First-principles data

Q: What does DFT (LDA) give for a Cl atom occupying a Se lattice site (ClSe) in Zn₃SSeTe (space group Imm2) (sublattice concentration 1/5) (remark: doubtful: it includes the strain energy of another functional's geometry)?
A: The substitution energy is 1.09 eV.